Simulation summary

r2SCAN+SOC predicts that AuCoH6Na2 [P-3m1] has a valence spin splitting of 0.00 meV, a valence spin splitting coefficient α of 0.00 eV Å, a conduction spin splitting of 0.00 meV and a conduction spin splitting coefficient α of 0.00 eV Å.